Computed values

Formula	System	Theory	Remark	Result
otherwise H-covered Ge(110)	band of the Ge-H stretch of GeH bonded to three Ge (2 modes per cell) at the reacting site after the step AsH3(g) → AsH2* + H* (at two bonded surface atoms (bare Ge and bare Ge)), 1.4 nm² cell	r2SCAN+rVV10	the product may have lower forms	lowest harmonic frequency in the band 2040 cm-1; highest harmonic normal-mode frequency within the band 2045 cm-1
amorphous In₂O₃	In atom (bonded to 7 O; to 6 O without the defect; 3.66 Å from the defect) at an O vacancy (charge 0; the missing O was bonded to 4 In; nearest metals In at 1.6 Å, In at 1.8 Å, In at 2.4 Å, In at 2.5 Å and In at 3.7 Å)	DFT (r2SCAN)	such values missed their lab check, which had only other elements; a learned potential made the glass	¹¹⁵In C_Q -110 MHz; EFG asymmetry parameter η 0.89